When PbTh2O4F2 (space group P-3m1) is calculated with HSE06, the theoretical lowest direct bandgap is 5.55 eV.
We ran r2SCAN on orthorhombic Ca2Pt3 (space group Cmce, #64) and found that its atomic volume is 21.1 Å³/atom.
We ran r2SCAN on tetragonal Sr3Cd2Zn4Ga4Ge2 (space group I4/mmm, #139) and found that its formation energy from the elements is -0.42 eV/atom.
We ran r²SCAN+rVV10 on orthorhombic CsAuCl2 (space group Cccm, #66) and found that its theoretical band gap is 2.41 eV.
We ran HSE06 on hexagonal YZn3N3 (space group P6_3/mmc, #194) and found that its formation energy from the elements is -0.50 eV/atom.
We ran r²SCAN+U on monoclinic CuFeF6 (space group P2_1/c, #14) and found that its D_calc is 3.97 g/cm3 and its energy relative to competing phases is -1 meV/atom.
We ran r2SCAN on orthorhombic ordered TaSb0.25As0.75 (space group Pmm2, #25) and found that its D_calc is 12.14 g/cm3, its energy relative to competing phases is 86 meV/atom, its E_coh per atom is 5.81 eV/atom and its density of states at the Fermi level is 0.10 per eV per atom.
We ran r2SCAN on tetragonal LiAlS2 (space group I4_1/amd, #141) and found that its B_0 is 64 GPa.
When orthorhombic CsZnGaS3 (space group P222_1, #17) is calculated with r2SCAN, the D_calc is 4.17 g/cm3 and the E_coh per atom is 3.37 eV/atom.
We ran r2SCAN on UMnC2 (space group Pnma) and found that its D_calc is 11.20 g/cm3, its energy relative to competing phases is 45 meV/atom, its E_coh per atom is 6.15 eV/atom and its density of states at the Fermi level is 0.67 per eV per atom.
We ran r²SCAN+U on NiMnO2(OH) (space group Cmc21) and found that its atomic volume is 9.2 Å³/atom.
We ran r2SCAN on a (1 0 1)-oriented surface of tetragonal NbZn (space group P4/mmm, #123) and found that its E_surf is 2.12 J/m2.